Computed values

crystal & method & remark & log10 of an upper bound on the high-pressure rate constant in s⁻¹ (200 °C) & log10 of an upper bound on the high-pressure rate constant in s⁻¹ (300 °C) & log10 of an upper bound on the high-pressure rate constant in s⁻¹ (400 °C) \\
\hline
gas-phase reaction ZnEt2 → ZnEt + Et & a collision-limit estimate on ωB97M(2)//PBE0-D3(BJ) & not checked against measurements & -11.9 & -6.4 & -2.6 \\
gas-phase reaction GeCl3(NHEt) → GeCl3 + NHEt & a collision-limit estimate on PBE0-D3(BJ) & not checked against measurements & -14.8 & -8.8 & -4.6 \\